r2SCAN+rVV10 gives HfO₂, tetragonal, S.G. P42/nmc, 6.25% of cation sites occupied by Sn (stress-free, Hf₃₀Sn₂O₆₄ SQS supercell, one configuration) (remark: not checked against measurements) a one third of the trace of the optical dielectric tensor of 4.71.

r²SCAN predicts that an O atom (bonded to 1 In, 1 Ga and 1 Zn; 3.83 Å from the defect) at an O vacancy holding one H (charge -1; as H on metal; the missing O was bonded to 2 In, 1 Ga and 1 Zn; nearest metals Zn at 1.8 Å, In at 1.8 Å, Ga at 1.9 Å, In at 2.7 Å and Ga at 3.3 Å) in amorphous InGaZnO₄ generated with a cooling rate of 270 K/ps (remark: not checked against measurements; a learned potential made the glass; it may ionize in a larger cell; metals trap two of the electrons, and in HSE06 such forms are almost never as stable as charge +1; includes a lasting rearrangement of the glass; without the cell's charged background, about 0.2 eV higher per unit of positive charge; with the core hole its sign may differ) has an initial-state O 1s core-level binding energy shift relative to the O average in the defect-free film of -0.42 eV and an O 1s binding energy shift in the initial-state approximation, relative to the same atom without the defect of -0.36 eV.

transition-state theory on r2SCAN+rVV10 predicts that the reaction AcOH → C2H3O2* + H* (by C-H scission; AcOH = acetic acid) on Pt(111) (clean surface) (1.07 nm² supercell, gas pressure 10 Pa) (remark: this method missed its lab check on sticking probabilities; assumes that the H is carried off; its electronic state is in doubt; with estimated vibrations) has a log10(r_net / s⁻¹) per site at 150 °C, competing reactions neglected of -0.7, a log10(r_net / s⁻¹) per site at 250 °C, competing reactions neglected of -0.6, a log10(r_net / s⁻¹) per site at 350 °C, competing reactions neglected of -0.4 and a log10(r_net / s⁻¹) per site at 450 °C, competing reactions neglected of -0.3.

GGA-PBEsol predicts that LaRh₃Si₂ (lanthanum rhodium silicide) [No. 74] (relaxed using the r2SCAN functional, c the shortest axis and b the longest) has a mean Fermi velocity vF of 5.31 ×10⁵ m/s.